DFT results

Task: estimate the PBEsol result for Cd<sub>3</sub>PbS<sub>2</sub>Se<sub>2</sub> in I4/mmm.
Answer: density of states within about 0.4 eV of the Fermi level 0.113 states/eV per atom, shear modulus (Hill average) 31.80 GPa, Young's modulus (Hill average) 82.83 GPa, highest zone-centre vibration of the computed cell 191.6 cm⁻¹, Poisson's ratio (Hill average) 0.302 and longitudinal speed of sound in a polycrystal 3.987 km/s